First-principles data

## gas-phase reaction AlCl3(NH3) → AlCl3 + NH3
a collision-limit estimate on PBE0-D3(BJ) results
remark: not checked against measurements
log10 of an upper bound on the high-pressure rate constant in s⁻¹ (200 °C): -0.2
log10 of an upper bound on the high-pressure rate constant in s⁻¹ (300 °C): 2.9
log10 of an upper bound on the high-pressure rate constant in s⁻¹ (400 °C): 5.0

## the gas-phase reaction TaCl3(NMe2)2 → TaCl3(NMe2) + NMe2
a collision-limit estimate on ωB97M(2)//PBE0-D3(BJ) results
remark: not checked against measurements
log10 of an upper bound on the high-pressure rate constant in s⁻¹ (200 °C): -14.0
log10 of an upper bound on the high-pressure rate constant in s⁻¹ (300 °C): -8.1
log10 of an upper bound on the high-pressure rate constant in s⁻¹ (400 °C): -4.0

## gas-phase reaction InBr3(PH3) → InBr3 + PH3
a collision-limit estimate on ωB97M-V//PBE0-D3(BJ) results
remark: not checked against measurements
log10 of an upper bound on the high-pressure rate constant in s⁻¹ (200 °C): 10.4
log10 of an upper bound on the high-pressure rate constant in s⁻¹ (300 °C): 11.5
log10 of an upper bound on the high-pressure rate constant in s⁻¹ (400 °C): 12.3

## gas-phase reaction ZnCl(OSiMe3) → ZnCl + OSiMe3
a collision-limit estimate on ωB97M(2)//PBE0-D3(BJ) results
remark: not checked against measurements
log10 of an upper bound on the high-pressure rate constant in s⁻¹ (200 °C): -29.4
log10 of an upper bound on the high-pressure rate constant in s⁻¹ (300 °C): -21.1
log10 of an upper bound on the high-pressure rate constant in s⁻¹ (400 °C): -15.2